Computed values

When the 11 O atoms (those within 4 Å of the defect) at an O vacancy (charge +2; the missing O was bonded to 2 In and 1 Ga; nearest metals In at 2.5 Å, Ga at 3.0 Å, In at 3.0 Å, Zn at 3.1 Å and In at 3.3 Å) in a-InGaZnO$_{4}$ at a low density of 5.53 g/cm³ is calculated with r2SCAN (remark: not checked against measurements; a learned potential made the glass; without the cell's charged background, about 0.2 eV higher per unit of positive charge), the mean initial-state O 1s binding-energy shift (relative to the same atoms without the defect) is -0.04 eV.